VOs7 [P-6m2]
functional: r2SCAN
remark: the magnetic order is undecided
magnetization M: 0.0 μB/atom

Hf$_2$TiNbN$_4$ [I-4m2]
functional: r2SCAN
remark: the magnetic order is undecided
magnetization M: 0.0 μB/atom

PbPoO$_3$ [Cc]
functional: r2SCAN
magnetization M: 0.0 μB/atom

Ti$_2$MoC$_2$ [C2/m]
functional: r2SCAN
magnetization M: 0.0 μB/atom

Ag$_6$Al$_7$O$_{12}$ [P-31m]
functional: r2SCAN
magnetization M: 0.0 μB/atom

potassium dititanate [C2/m]
functional: r2SCAN
magnetization M: 0.0 μB/atom

InO(NO$_3$) [I-4]
functional: r2SCAN+rVV10
magnetization M: 0.0 μB/atom

GeB$_4$O$_8$ [C2]
functional: r2SCAN
magnetization M: 0.0 μB/atom